low-density a-InGaZnO4 model with ρ = 4.75 g·cm⁻³, Ga atom (neighbours O at 1.73, 1.79 and 1.81 Å; nearest metal Ga at 2.96 Å; 2.45 Å from the defect) at an O vacancy (charge +2; the missing O was bonded to 1 In and 1 Ga; nearest metals In at 2.4 Å, Ga at 2.5 Å, In at 3.0 Å, Ga at 3.3 Å and Zn at 3.3 Å) / r2SCAN (remark: such values missed their lab check; a learned potential made the glass; includes a lasting rearrangement of the glass) / ⁷¹Ga quadrupolar coupling constant C_Q 60.0 MHz / ηQ 0.41